Calculated properties

Q: What does rVV10 give for HHgCl3 (P-1)?
A: The formation enthalpy is -0.67 eV/atom.

Q: What does r²SCAN-L give for Ta2NbPd (P4/mmm)?
A: The formation enthalpy is -0.08 eV/atom.

Q: What does WC give for SnPb3Se2Te2 (Fmm2)?
A: The formation enthalpy is -0.44 eV/atom.

Q: What does MACE-MPA-0 (machine-learned potential) give for Pb2Ge2STe3 (R3m)?
A: The formation enthalpy is -0.26 eV/atom.

Task: estimate the optPBE-vdW result for HfAuAl (P63/mmc).
Answer: formation enthalpy -0.52 eV/atom

Task: estimate the SOGGA11 result for Cd3HgS3Te (Cm).
Answer: formation enthalpy -0.46 eV/atom

Task: estimate the DFT (r2SCAN) result for Al2In3Ga3N8 (P3m1).
Answer: formation enthalpy -0.59 eV/atom

Q: What does TPSS give for CsRbLi4Br6 (C2/m) (remark: doubtful: it includes the strain energy of another functional's geometry)?
A: The formation enthalpy is -1.72 eV/atom.

Q: What does PET-OMAD-S (machine-learned potential) give for Au5Sn (C2)?
A: The formation enthalpy is -0.05 eV/atom.
Measurements on Au5Sn (ζ′, hcp, R32) find a formation enthalpy of -34.8 kJ/mol.

Task: estimate the PBEsol+D3(BJ) result for stannite-type Cu2ZnGeS4.
Answer: formation enthalpy -0.57 eV/atom

Task: estimate the HSE06+D3(BJ) result for Si3GeS6Se2 (P1).
Answer: formation enthalpy -0.66 eV/atom

Task: estimate the SOGGA result for Cu4As (I4/m).
Answer: formation enthalpy 0.01 eV/atom

Task: estimate the DFT (LDA) result for AgCu3Pt2 (P3m1) (remark: doubtful: it includes the strain energy of another functional's geometry).
Answer: formation enthalpy -0.04 eV/atom

Task: estimate the DFT-PBEsol result for Hf2TiCoV4Ge4 (Amm2).
Answer: formation enthalpy -0.44 eV/atom

Q: What does PET-OMAD-S (machine-learned potential) give for LaRhSi2 (R-3m)?
A: The formation enthalpy is -0.99 eV/atom.

Task: estimate the DFT (r2SCAN) result for MoGeAs (P3212).
Answer: formation enthalpy 0.14 eV/atom

Task: estimate the DFT (r2SCAN) result for In3SeS (P2/m).
Answer: formation enthalpy -0.49 eV/atom

Task: estimate the hybrid DFT (HSE06) result for InGa3P4 (R3m).
Answer: formation enthalpy -0.45 eV/atom

Task: estimate the hybrid DFT (HSE06) result for TiAg2Au (I4/mmm) (remark: doubtful: it relaxed to a cell whose proportions differ from the given one's by over 8%).
Answer: formation enthalpy -0.09 eV/atom

Q: What does hybrid DFT (HSE06) give for MgPd2Sn (Fm-3m)?
A: The formation enthalpy is -0.85 eV/atom.

Q: What does SevenNet-0 (machine-learned potential) give for SrGaInS4 (P4/nbm)?
A: The formation enthalpy is -1.06 eV/atom.

Q: What does DFT-PBEsol give for Y3ZnAl2 (P4/mmm)?
A: The formation enthalpy is -0.42 eV/atom.

Task: estimate the AM05 result for HfTiN2 (I41/amd).
Answer: formation enthalpy -2.05 eV/atom

Task: estimate the WC result for LaAgMgIn4 (P4/mmm).
Answer: formation enthalpy -0.29 eV/atom